- AlAs (F-43m), recoil event initiated on the arsenic sublattice, 144-atom cell, T = 0 K, struck atom bound to 4 Al atoms, initial momentum tilted about 3° from [110] and 33° from the direction of a bonding partner, As atom 4.0 Å forward along the recoil axis at a lateral offset of 0.2 Å: r2SCAN molecular dynamics (remark: not checked against measurements; from the kinematics of one head-on collision with a free atom) E<sub>min</sub> of H ions to transfer E<sub>d</sub> (any surviving defect) 594 eV, E<sub>min</sub> of He ions to transfer E<sub>d</sub> (any surviving defect) 161 eV, E<sub>min</sub> of B ions to transfer E<sub>d</sub> (any surviving defect) 70.6 eV, E<sub>min</sub> of F ions to transfer E<sub>d</sub> (any surviving defect) 48.2 eV, E<sub>min</sub> of Ar ions to transfer E<sub>d</sub> (any surviving defect) 34.3 eV, E<sub>min</sub> of As ions to transfer E<sub>d</sub> (any surviving defect) 31.1 eV